Simulation summary

r2SCAN run on Ca2Pd3Sb4 [I4/mmm] finished: net spin moment = 0.0 μB/atom
r2SCAN run on F₆RhSr [P-1] (remark: the magnetic order is undecided) finished: net spin moment = 0.1 μB/atom
r²SCAN+rVV10 run on LiNbO3-type ZnSnO3 [R3c] finished: net spin moment = 0.0 μB/atom
HSE06 run on MnO₄Sc₂ [Fd-3m] finished: net spin moment = 0.0 μB/atom